Calculated properties

Crystal; Case; Functional; Remark; Result
the reaction Si2H6* + Cl* → SiH3SiH2* + HCl* on Ni-terminated δ-Ni2Si(100) (axes b < a < c); -; RPBE//rev-vdW-DF2; "not checked against measurements; a bond is so stretched that an adsorbate may be little more than its pieces"; reaction energy relative to isolated adsorbed species, without coadsorbate interactions 0.85 eV
Ru(CH2CHCH2)(CH2CHCH)* → Ru(CH2CHCH2)* + CH2CHCH* on Ru(0001); -; rev-vdW-DF2; this method puts whole depositions too far uphill; reaction energy relative to isolated adsorbed species, without coadsorbate interactions 0.11 eV
the reaction hfac* + N2H4* → Hhfac* + NH2NH* on Rh(111); Hhfac: hexafluoroacetylacetone (enol), hfac: hexafluoroacetylacetonate; rev-vdW-DF2; not checked against measurements; reaction energy relative to isolated adsorbed species, without coadsorbate interactions -0.34 eV
surface reaction CH2(ads) + O(ads) → CH(ads) + OH(ads) on Mo(111); -; optB88-vdW//rev-vdW-DF2; not checked against measurements; reaction energy relative to isolated adsorbed species, without coadsorbate interactions 0.17 eV
the reaction CH3NHCH2* → CH3NHCH* + H* on Ni(111); -; r2SCAN+rVV10//rev-vdW-DF2; not checked against measurements; reaction energy relative to isolated adsorbed species, without coadsorbate interactions 0.00 eV
amorphous SiO2 with 4.1 OH per 100 Å² of surface; "reaction O-H* + Hf(NMe2)4 → O-Hf(NMe2)3* + HNMe2 (Hf(NMe2)4 = tetrakis(dimethylamido)hafnium) at a full inhibitor layer of 1,2,4-triazole (bound by triazole + OH* → C2H2N3* + H2O; 3.4 per nm²), less one molecule per cell,, 1.45 nm² cell"; HSE06-D3(BJ)//r2SCAN+rVV10; "not checked against measurements; one patch of a glass that a learned potential made; the slab has a lower form"; "reaction energy before product desorption, relative to the separated reactants -1.49 eV; reaction energy from the separated reactants to the separated products -1.25 eV"
decomposition of surface-bound RuO(OH) to surface-bound RuO and OH on aluminum-terminated RuAl(100); -; optB88-vdW//rev-vdW-DF2; this method puts whole depositions too far uphill; reaction energy relative to isolated adsorbed species, without coadsorbate interactions 0.01 eV
(111) surface of silicon with one H atop every top-layer Si atom; etch step (*Si)GeH(OH)2 → *SiH + Ge(OH)2(g) (Ge(OH)2 leaving), 1.15 nm² cell; r2SCAN+rVV10; this method missed its lab check on desorption; "ΔE_rxn including desorption of the products 0.75 eV; E_des of the gaseous product 0.19 eV"
cyclo[C(CHCH)CCHCHCH]* + O* → cyclo[C(CCH)CCHCHCH]* + OH* on Ir(211); -; r2SCAN+rVV10//rev-vdW-DF2; not checked against measurements; reaction energy relative to isolated adsorbed species, without coadsorbate interactions -0.17 eV
amorphous Si3N4 with 4.3 NH2 and 4.3 NH per 100 Å² of surface; "reaction Ru(tmm)(CO)3 → Ru(tmm)(CO)2* + CO (Ru(tmm)(CO)3 = tricarbonyl(trimethylenemethane)ruthenium) at a full inhibitor layer of butylamine (bound by BuNH2 → C4H11N*; 1.7 per nm²), less one molecule per cell,, 1.16 nm² cell"; rev-vdW-DF2//r2SCAN+rVV10; "not checked against measurements; its edge-sharing tetrahedra may be unusually reactive; one patch of a glass that a learned potential made; other bonds change too; the slab has a lower form"; "reaction energy before product desorption, relative to the separated reactants 0.26 eV; reaction energy from the separated reactants to the separated products 0.48 eV"
amorphous HfO2 with 6.7 OH per 100 Å² of surface; "reaction O-[C3H9Si]* + Hf(NMe2)4 → O-Hf(NMe2)3* + [C3H9Si]NMe2 (Hf(NMe2)4 = tetrakis(dimethylamido)hafnium) at a full inhibitor layer of (dimethylamino)trimethylsilane (bound by SiMe3(NMe2) + H* → SiC3H9* + C2H7N; 2.5 per nm²), less one molecule per cell,, 1.19 nm² cell"; r2SCAN+rVV10; "not checked against measurements; one patch of a glass that a learned potential made; other bonds change too"; "reaction energy before product desorption, relative to the separated reactants -1.70 eV; reaction energy from the separated reactants to the separated products -0.61 eV"
the reaction Al(CH3CH(CH2)CH3)2F* → Al(CH3CH(CH2)CH3)F* + CH3CH(CH2)CH3* on Al-terminated Al3Ta(110); -; optB88-vdW//rev-vdW-DF2; this method puts whole depositions too far uphill; reaction energy relative to isolated adsorbed species, without coadsorbate interactions 0.24 eV
clean Cu(111); reaction SiH(NMe2)3 → Si(NMe2)3* + H* (SiH(NMe2)3 = tris(dimethylamino)silane), 0.88 nm² cell; optB88-vdW//r2SCAN+rVV10; not checked against measurements; energy change from isolated reactants to adsorbed products, surface annealed -1.04 eV
AlAs(110) clean surface; reaction P (adatom) + As (top layer) → P (top layer) + As (adatom) (an adatom's exchange into the top layer), 1.36 nm² cell; HSE06-D3(BJ)//r2SCAN+rVV10; not checked against measurements; "ΔE_rxn -0.07 eV; ΔEr (product at best site found) -0.22 eV"
reaction CO* → C* + O* on Sc/Si-terminated ScSi(010) (axes c < a < b); -; rev-vdW-DF2; "not checked against measurements; the program warned about an electronic state"; reaction energy relative to isolated adsorbed species, without coadsorbate interactions -0.41 eV
hydroxylated β-Ga2O3(010), with 5.8 terminal OH and 5.8 bridging OH per nm²; "reaction O-H* + (O)2GaMe* → (O)3Ga* + CH4 (later ligand exchange; following O-H* + GaMe3 → O-GaMe2* + CH4 and then O-H* + O-GaMe2* → (O)2GaMe* + CH4; the grafted Ga is bonded to two O and two OH of the surface), 1.37 nm² cell"; ωB97M-V//r2SCAN+rVV10; not checked against measurements; "overall reaction energy, products separated 0.66 eV; ΔE_rxn (adsorbed products, before desorption) 0.41 eV; product desorption energy 0.25 eV"
NiCl2* + H* → NiCl* + HCl* on Si-terminated NiSi2(111); -; r2SCAN+rVV10//rev-vdW-DF2; this method puts whole depositions too far uphill; reaction energy relative to isolated adsorbed species, without coadsorbate interactions 0.50 eV
clean W(110); "reaction [S]* + MoCp2H2 → H* + [S]MoH(C5H5)2* (MoCp2H2 = bis(cyclopentadienyl)dihydridomolybdenum) at a full inhibitor layer of butanethiol (bound by BuSH → C4H9* + S* + ½ H2; 2.7 per nm²), 1.48 nm² cell"; optB88-vdW//r2SCAN+rVV10; not checked against measurements; "reaction energy before product desorption, relative to the separated reactants 0.00 eV; reaction energy from the separated reactants to the separated products 2.82 eV"
amorphous SiN:H containing 20 at.% hydrogen (modeled as Si44N62H26); reaction Si-H + H2O → Si-OH + H2 of one molecule with one Si-H bond, lowest found in a search over such bonds; r2SCAN+rVV10; "this method missed its lab check on reaction energies; the glass is a bond-switching model"; reaction energy (relative to the gas-phase molecule and pristine glass, by-product in the gas phase, negative if exothermic) -1.46 eV
fluorinated wurtzite ZnO(0001), with 5.6 bridging F per nm²; etch step *ZnF2 + *O + HF(g) + H2O(g) → *ZnF2-F + *O-H + H2O(g) (HF splitting its H-F bond over ZnF2 and O, with H2O as the proton's relay), 1.08 nm² cell; HSE06-D3(BJ)//r2SCAN+rVV10; "not checked against measurements; other bonds change too; the polar slab has an unscreened field; the product isn't quite the equation's"; "reaction energy from the separated reactants to the separated products -0.74 eV; energy change from the separated reactants to the products as adsorbed, desorption not included -1.79 eV; E_des of the gaseous product 1.06 eV"
the reaction SiH3CH3* → SiH2CH3* + H* on Si-terminated ZrSi2(021) (axes c < a < b); -; RPBE//rev-vdW-DF2; not checked against measurements; reaction energy relative to isolated adsorbed species, without coadsorbate interactions -1.20 eV
clean Ge(001)-(2×1) surface; "reaction AsH3(g) → AsH2* + H* (dissociative adsorption; AsH2 goes to the Ga atom and H to the Ge atom) at the two atoms of one dimer (bare Ge and bare Ga), 2.56 nm² cell"; r2SCAN+rVV10; not checked against measurements; energy of the product relative to the separated reactants -1.28 eV
amorphous organosilicate dielectric (SiCOH) with a CH2 bridge fraction of 0.25 (model composition Si32C16O48H32); reaction Si-O + HF → Si-F + H-O of one molecule with one Si-O bond, at one 1.62 Å bond picked as typical, with the attacked Si bonded to 4 O, and the leaving O to 2 Si at an angle of 144° to the bond; r2SCAN+rVV10; "this method missed its lab check on reaction energies; the glass is a bond-switching model"; ΔE_rxn (vs. free molecule + empty glass, negative = favourable) 0.16 eV
reaction Al(N(CH3)2)3Br* → Al(N(CH3)2)2Br* + N(CH3)2* on Al-terminated γ-TiAl(110); -; RPBE//rev-vdW-DF2; this method puts whole depositions too far uphill; reaction energy relative to isolated adsorbed species, without coadsorbate interactions -0.70 eV